formula & space group & case & theory & remark & surface energy [J/m2] \\
\hline
AgZnVO4 & I-4 & (100) surface, 12.6 Å film & DFT (LDA) & doubtful: it includes the strain energy of another functional's geometry & 0.55 \\
orthorhombic CrRu$_2$(010) surface & Pnma & film 4.0 angstroms in thickness & PBEsol+SOC & - & 2.87 \\